Calculated properties

Within SCAN, Ta2W3Ti2 [R-3m, no. 166] (on the lattice of Ta2W3Mo2) is found to have a theoretical band gap of 0.00 eV. HfIrSn [Pnma, no. 62] was studied in BLYP, where its theoretical band gap equals 0.00 eV. Within AM05, CaIrAlO6 [P-31c, no. 163] (on the lattice of BaIrAlO6) (remark: doubtful: the gap is so narrow that the bands may be crossed or inverted) is found to have a theoretical band gap of 0.06 eV. Within DFT-HSE06, ordered Sr1.5Ca2.5NiS6 [R32, no. 155] (-1.6% biaxial strain in the (11-20) plane) is found to have a theoretical band gap of 0.98 eV. Measurements on TiO2 (I41/amd) find a band gap of 3.2 eV (anatase, bulk). anatase TiO2 [I41/amd, no. 141] was studied in DFT-HSE06, where its theoretical band gap equals 3.70 eV. Within PBEsol+D3(BJ), Hg4STe3 [P-43m] is found to have a theoretical band gap of 0.00 eV. V2TaC2 [C2/c] was studied in DFT-HSE06, where its theoretical band gap equals 0.00 eV. Within r2SCANh, LiGeBiSe3 [P3m1, no. 156] (P3m1 order with 33% unlike pairs) is found to have a theoretical band gap of 1.49 eV. Within DFT-HSE06, ordered Ba0.5Sr0.5MgIn3 [C222, no. 21] (-1.5% biaxial strain in the (001) plane) is found to have a theoretical band gap of 0.00 eV. Cd4In2AsPN8 [Pm, no. 6] was studied in DFT-HSE06, where its theoretical band gap equals 1.30 eV. Within r2SCAN+rVV10, ordered ScZr0.5Ti0.5Co2 [P4/mmm, no. 123] (+3.6% biaxial strain in the (100) plane) (remark: doubtful) is found to have a theoretical band gap of 0.00 eV. Within SOGGA, MnNi5Ga6 [Immm, no. 71] (remark: not the ground state) is found to have a theoretical band gap of 0.00 eV.